DFT results

MgInAlO4 (magnesium indium aluminum oxide) in Imma | OFR2 (remark: doubtful: it includes the strain energy of another functional's geometry) | ΔHf -2.5 eV/atom
HgSn3Te3Se in Amm2, on the lattice of PbSn3Te3Se | DFT-HSE06 | calculated E_gap 0.0 eV
RbLiCdS2 (rubidium lithium cadmium sulfide) in I-4m2 | DFT-r2SCAN | calculated E_gap 2.5 eV
SnGeTe3 in P-31m | optB86b-vdW | ΔHf -0.1 eV/atom
CaMgSn2O6 in Imm2 | DFT-PBEsol | me* 0.31 m_0
Al3As2Sb in P3m1, biaxially strained by +2% in the (0001) plane | PET-MAD-S 1.6 (machine-learned potential) | mean atomic volume 26 Å^3/atom
AlB2-type CaSi2 | SevenNet-0 (machine-learned potential) | min. optical phonon freq. at Γ (imag. as negative) -45.62 cm^-1
K5H4Cl in Immm | SevenNet-0 (machine-learned potential) | B0 17 GPa